{"formula": "bare Mo(110) versus methylated amorphous SiO2 (SiOCH model) with 2.8 Si-CH3 per nm² and 1.4 OH per nm²", "case": "initial uptake of bis(ethylcyclopentadienyl)ruthenium after the inhibitor acetylacetone (enol) (100 Pa; a full layer wherever it stays), precursor at 10 Pa", "xc": "transition-state theory on rev-vdW-DF2//r2SCAN+rVV10 (no better than guessing on published processes)", "remark": "this method missed its lab check on sticking probabilities; first steps on ideal surfaces, not a film's selectivity; one patch of a glass that a learned potential made; the slab may have a lower form; this approach missed its lab check on selectivity; uptake on Mo(110) may be too high; uptake on SiOCH may be too high", "lg of the substrate-to-substrate uptake rate ratio, Mo(110) divided by SiOCH, T = 250 °C": -6.0, "lg of the substrate-to-substrate uptake rate ratio, Mo(110) divided by SiOCH, T = 350 °C": -5.7}